underdense amorphous InGaZnO₄ of density 4.75 g/cm³, In atom (bonded to 5 O at 2.09 to 2.22 Å) (the higher in coupling of 2 such), defect-free, melt-quenched sample 2 / LAK on r2SCAN geometries (remark: such values missed their lab check, which had only other elements; a learned potential made the glass) / indium-115 quadrupolar coupling C_Q: 175 MHz
theta-Al₂O₃ (001) slab model (space group C2/m, 6 cation layers, no substrate), indexed with a = 11.8 Å, b = 2.9 Å, c = 5.6 Å, (2×1) slab, each surface with 2 adsorbed HCl per 34 Å² / one-shot HSE06 on r2SCAN+rVV10 orbitals and geometries (remark: this method missed its lab check; sensitive to the arrangement of H; the k-mesh can miss a band edge) / ionisation energy from the bulk band edge (mean of both faces): 9.12 eV
vacuum-separated HfO₂ (010) slab containing 6 cation layers and constructed from the monoclinic structure (space group P21/c), H₂O uptake: 1 per 26 Å² per face / r2SCAN+rVV10 (remark: not checked against measurements; sensitive to the arrangement of H) / percentage change from bulk in the separation of cation layers 1 and 2 (labelled from the surface whose vacuum level is higher): -0.1 % / percentage change from bulk in the separation of cation layers 2 and 3 (labelled from the surface whose vacuum level is higher): 0.3 % / percentage change from bulk in the separation of cation layers 3 and 4 (labelled from the surface whose vacuum level is higher): -0.1 % / percentage change from bulk in the separation of cation layers 4 and 5 (labelled from the surface whose vacuum level is higher): 0.3 % / percentage change from bulk in the separation of cation layers 5 and 6 (labelled from the surface whose vacuum level is higher): 0.1 %
cubic MgO (100) slab model (rock salt, Fm-3m, 8 cation layers, no substrate), double-sided adsorption, 1 H₂O per side per (2×2) cell of 35 Å² / PBEsol on r2SCAN+rVV10 geometries (remark: the same calculation in r2SCAN+rVV10 missed its lab check) / surface energy σ (mean of both faces, relative to the crystal and free H2O at 0 K): 0.73 J/m^2 / integral adsorption energy per H₂O, starting from the uncovered film (negative for exothermic uptake): -0.587 eV
a free-standing (110) film of 3 cation layers cut from polar orthorhombic (Pca21) ZrO2, polar axis c, bare / r2SCAN on r2SCAN+rVV10 geometries (remark: not checked against measurements; the film left that phase as it relaxed, and what it became depends on the search) / slab energy in excess of the bulk crystal divided by the total area of both surfaces: 1.556 J/m^2 / energy with respect to the bulk monoclinic (P21/c) phase: 1253.0 meV per cation / magnitude of the vacuum potential step across the slab: 0.00 eV
amorphous In-Ga-Zn-O (In:Ga:Zn = 2:1:1), In atom (neighbours O at 2.07, 2.09, 2.19, 2.27 and 2.32 Å; nearest metal Ga at 2.97 Å; 2.39 Å from the defect) at an O vacancy holding one H (charge 0; as H on metal; the missing O was bonded to 3 In and 1 Zn; nearest metals In at 1.8 Å, Zn at 2.1 Å, In at 2.2 Å, In at 2.4 Å and Ga at 3.3 Å) / LAK on r2SCAN geometries (remark: not checked against measurements; a learned potential made the glass; it may ionize in a larger cell; the isotropic part lacks core polarization; this form is never the stable one in HSE06) / isotropic hyperfine parameter a for In-115: 1874 MHz / ¹¹⁵In A-tensor principal value (smallest by absolute value): 1811 MHz / middle eigenvalue of the In-115 hyperfine matrix (ordered by magnitude): 1815 MHz / largest-magnitude eigenvalue of the In-115 hyperfine matrix: 1997 MHz
bare TiN(100), (1-ethyl-1,4-cyclohexadiene)(ethylbenzene)ruthenium adsorbed on a full inhibitor layer of bis(dimethylamino)dimethylsilane (bound by SiMe2(NMe2)2 → SiC4H12N* + C2H6N*; 1.1 per nm²), less one molecule per cell,, 1.78 nm² cell / rev-vdW-DF2//r2SCAN+rVV10 (remark: not checked against measurements) / molecular adsorption energy (negative if bound): -0.98 eV
atomic C on the Ta(110) surface, 1.6 C atoms/nm², most stable site / BEEF-vdW on rescaled rev-vdW-DF2 geometries (remark: the same calculation in rev-vdW-DF2 missed its lab check on pure metals) / C adsorption energy relative to gas-phase CH₄ − 2 H₂ (negative = exothermic): 0.12 eV
Sb substituting for Si at the Σ5 (310)[001] symmetric tilt grain boundary in fluorite CoSi₂, Si substitutional site, 0.2 Å off the boundary plane, 1 solute/0.89 nm² / DFT-r2SCAN (remark: not checked against measurements) / solute binding energy relative to a substitutional site in bulk CoSi₂, negative if bound: -0.67 eV
a regular Al-O bond near the interface of amorphous Al2O3 on amorphous InGa3Zn2O8, 0.1 Å into the amorphous InGa3Zn2O8 from interface 1, total charge 0, reaction: among the atoms of Al-O + H2, a step that breaks In-O and H-H and forms In-H, Zn-O and O-H / r2SCAN+rVV10 (remark: one path at one site in one model; a more direct path may be much lower; not checked against measurements) / E_TS relative to neutral site + H₂(g): 2.10 eV
gaseous CoCl⁻, anion of: cobalt monochloride / ωB97M-V//ωB97X-D3(BJ) / multiplicity of the electronic ground state: 4
O₂/Ru(0001) adsorption system / detailed balance with unit sticking on RPBE//rev-vdW-DF2 (remark: the same calculation in rev-vdW-DF2 missed its lab check on binding energies; some starts fell apart, so it may be short-lived) / log10 of the thermal desorption rate constant k_des in s⁻¹ at 200 °C: 12.6 / log10 of the thermal desorption rate constant k_des in s⁻¹ at 300 °C: 13.2 / log10 of the thermal desorption rate constant k_des in s⁻¹ at 400 °C: 13.5
gaseous Ru(PhEt)⁻, quartet, anion of: (ethylbenzene)ruthenium / r2SCAN-D4//ωB97X-D3(BJ) (remark: the doublet is spin-contaminated, so the true gap may differ much) / electronic energy of the doublet relative to the quartet: 0.46 eV
NiAs-type IrSn / RPBE + Boltzmann transport (remark: the same calculation in r2SCAN missed its lab check) / phonon-limited electrical resistivity along a at 373 K: 10.9 μΩ cm / c-axis phonon-limited resistivity at 373 K: 23.7 μΩ cm / phonon-limited electrical resistivity at 373 K, averaged over directions: 13.3 μΩ cm
gas-phase reaction Si(OtBu)4 + H2S → Si(OtBu)3(SH) + tBuOH / ωB97M(2)//PBE0-D3(BJ) (remark: not checked against measurements) / reaction enthalpy at 298 K: 64.2 kJ mol⁻¹
Mo–O bond cleavage in MoO₂(OH)-OMoO₂OH (a cluster model of MoO₃) by OH⁻ in aqueous solution, microsolvated by 3 additional H2O, c(etchant) = 1 mol/L, bond hydrolysis / DLPNO-CCSD(T)/CBS//B3LYP-D4 plus ωB97M-V/SMD solvation (remark: this method missed its lab check; the metal has fewer neighbors than in many solids, so may react far more easily than its film; the metal may hold too few waters; ωB97M-V's barriers on metals are below measured ones; forms with a further bridge, which can be much lower, were left out) / Gibbs free energy of activation ΔG‡ at 25 °C for the greatest climb from the reactants or any previously reached minimum: 37.7 kJ mol⁻¹ / log10 of the per-bond transition state theory rate in s⁻¹ at 25 °C in 1 M etchant: 6.2